First-principles data

## hexagonal WVS₄ in P6̄m2, no. 187, +0.5% uniaxial strain along [1-100]
PBE+D3(BJ) results
lattice constant a: 3.157 Å
c-axis lattice parameter: 11.84 Å
density: 5.915 g cm⁻³
average nearest-neighbor distance ⟨dNN⟩: 2.374 Å
minimum first-shell distance around S: 2.343 Å
longest S bond length in the first coordination shell: 2.408 Å

## tetragonal Pb₂RuTiO₆ in I4/m, no. 87
DFT (PBEsol) results
heat of formation: -1.74 eV per atom